Sb2O [R-3m, No. 166] by HSE06 with spin-orbit coupling -> HSE06 band gap reduction due to spin-orbit coupling 0.00 eV, HSE06 band gap without SOC 0.00 eV
Na2HgSn [P63/mmc] by HSE06 with spin-orbit coupling -> HSE06 band gap reduction due to spin-orbit coupling 0.00 eV, HSE06 band gap without SOC 0.00 eV
PbInTe [R-3m, No. 166] by HSE06 with spin-orbit coupling -> HSE06 band gap reduction due to spin-orbit coupling 0.00 eV, HSE06 band gap without SOC 0.00 eV